DFT results

Crystal & System & Theory & Ge-Si bond distance (bond to the leaving group) [Å] & Magnitude of the imaginary frequency ν‡ [cm⁻¹] \\
\hline
earliest transition state on the aqueous ClO⁻ oxidation path of the Ge-Si bond of the SiGe cluster GeH(SiH$_{3}$)(OH)-SiH$_{3}$ & 3 further explicit waters, etchant at 1 mol/L, multistep oxidation; at this point: Si-O forms & B3LYP-D4/C-PCM & 2.402 & 75 \\